Simulation summary

trigonal Cu2Al3 (space group No. 164) (under uniaxial strain of +1.6% in the [1-100] direction) was studied in EAM (force field), where its energy relative to the unstrained cell equals 2.940 meV/atom and its uniaxial stress, positive in tension equals 4.322 GPa.
tetragonal V4Mn5 (space group No. 139) (shear strain of +3% between the [001] and [100] directions) was studied in PET-OMat-S (machine-learned potential), where its energy relative to the unstrained cell equals 3.012 meV/atom and its shear stress equals 2.748 GPa.
Within PET-OMat-S (machine-learned potential), Y3Ru2Zn4 (space group C2/m) (+2% biaxial strain in the (001) plane) is found to have an energy relative to the unstrained cell of 5.705 meV/atom and a mean in-plane stress, positive in tension of 2.336 GPa.
Within OFR2, trigonal In2Al4As5Bi (space group No. 156) (-1.5% equibiaxial strain in (0001)) is found to have an energy relative to the unstrained cell of 5.629 meV/atom and a mean in-plane stress, positive in tension of -2.145 GPa.
A 2D sheet of WMoS3Se (uniaxially strained in-plane by +1%, normal to a shortest lattice vector) was studied in Stillinger-Weber (force field), where its energy relative to the unstrained cell equals 0.992 meV/atom and its uniaxial stress, positive in tension equals 1.085 N/m.
rhombohedral Ca2AuO2Cl (space group No. 166) (-2% equibiaxial strain in (0001)) was studied in MS0, where its energy relative to the unstrained cell equals 6.788 meV/atom and its mean in-plane stress, positive in tension equals -2.718 GPa.
tetragonal U3Si (space group No. 140) (+1.6% equibiaxial strain in (100)) was studied in HSE, where its energy relative to the unstrained cell equals 10.23 meV/atom and its mean in-plane stress, positive in tension equals 5.291 GPa.
monoclinic Ca2Ti2SnO8 (space group No. 12) (under uniaxial strain of -1.5% in the [001] direction) was studied in GGA-PBEsol, where its energy relative to the unstrained cell equals 1.667 meV/atom and its uniaxial stress, positive in tension equals -2.749 GPa.
Within r²SCAN, tetragonal Ni3Ag3Sn2 (space group No. 99) (biaxially strained by -3.6% in the (001) plane, cell otherwise fixed) (remark: doubtful) is found to have an energy relative to the unstrained cell of 36.07 meV/atom.
Within PET-OMat-S (machine-learned potential), monoclinic BaCa3Ge4O12 (space group No. 6) (-1.2% equibiaxial strain in (100)) (remark: doubtful) is found to have an energy relative to the unstrained cell of 3.456 meV/atom and a mean in-plane stress, positive in tension of -4.187 GPa.
Within MACE-MPA-0+D3(BJ) (machine-learned potential), Sb8Se5STe6 (space group Cm) (+3% uniaxial strain along [100]) is found to have an energy relative to the unstrained cell of 2.051 meV/atom and a uniaxial stress, positive in tension of 0.755 GPa.
Within SevenNet-l3i5 (machine-learned potential), rhombohedral Pb4CdS3Se2 (space group No. 160) (biaxially strained by +1.5% in the (11-20) plane, cell otherwise fixed) is found to have an energy relative to the unstrained cell of 3.962 meV/atom and a mean in-plane stress, positive in tension of 0.914 GPa.